Computed values

compound & case & functional & remark & H binding energy relative to interstitial H 5.5 Å into a-La2O3, positive if bound, E_F at the VBM of a-La2O3 [eV] \\
\hline
an O vacancy with added H near the interface of amorphous La2O3 on amorphous SiO2 & 2.4 Å into the amorphous La2O3 from interface 1 & r²SCAN & one site in one model; a lower structure may be missing; the passivant doesn't stay bonded at the defect; an unsure charge correction; its depth differs with its charge; not checked against measurements & 0.16 \\